Computed values

Calculations on the reaction of NbClF4 with HCl to form NbCl2F3 and HF in the gas phase with ωB97X-D3(BJ) yield a r(Nb–F) of the reacting bond in the first reactant of 1.84 angstrom, a first-reactant Mayer bond order for the Nb–F bond that undergoes reaction of 0.97, a Hirshfeld charge q_Nb in reactant 1 of 1.06 e, a length of the reacting H–Cl bond in the second reactant of 1.28 angstrom and a Mayer bond index for the H-Cl bond that reacts in the second reactant of 0.99.